First-principles data

Within LDA, BaCuIn (space group #187) is found to have an elastic stiffness c13 of 34.41 GPa, an elastic stiffness c33 of 47.25 GPa, an elastic stiffness c44 of 18.46 GPa, a Poisson's ratio (Voigt–Reuss–Hill average) of 0.363, a polycrystalline longitudinal sound velocity of 3.138 km/s and a polycrystalline transverse sound velocity of 1.454 km/s.